Within r²SCAN on HSE06 geometries, the tungsten–vacancy complex (W_In–V_Zn) in ZnGaInO₄ (P2/m, No. 10) (Ga and Zn ordered in rows, charge +2, spin 1/2, on the In site with 6 O at a mean 2.19 Å, about C1 symmetry, nucleus: Ga with 5 O at 1.87 to 2.18 Å, 1.87 Å from the atom with the most spin) (remark: not fully relaxed; the isotropic part lacks core polarization; in a test radical the isotropic part was over 25% off the all-electron value) is found to have a Fermi contact term for ⁶⁹Ga of -102 MHz and an axial hyperfine coupling constant b of ⁶⁹Ga (with A∥ = a + 2b) of -0.97 MHz. Within r²SCAN on HSE06 geometries, the silicon–oxygen complex (Si_Ga–Oᵢ) in β-Ga₂O₃ (C2/m, No. 12) (charge 0, spin 1/2, on the Ga site with 4 O at a mean 1.84 Å, about C1 symmetry, nucleus: Ga with 6 O at 1.92 to 2.09 Å, 3.38 Å from the atom with the most spin) (remark: this charge is never the stable one; the isotropic part lacks core polarization; in a test radical the isotropic part was over 25% off the all-electron value) is found to have a Fermi contact term for ⁶⁹Ga of -26.3 MHz and an axial hyperfine coupling constant b of ⁶⁹Ga (with A∥ = a + 2b) of 0.90 MHz. The oxygen–vacancy complex (O_N–V_Ga) in GaN (charge 0, spin 1, about Cs symmetry, nucleus: Ga with 4 N at 1.87 to 1.99 Å, 3.3 Å from the atom with the most spin, mean of 2 alike) was studied in DD-PBE0 on HSE06 geometries (remark: the ground state is unsure; the isotropic part lacks core polarization), where its Fermi contact term for ⁶⁹Ga equals -11.2 MHz and its axial hyperfine coupling constant b of ⁶⁹Ga (with A∥ = a + 2b) equals -0.30 MHz.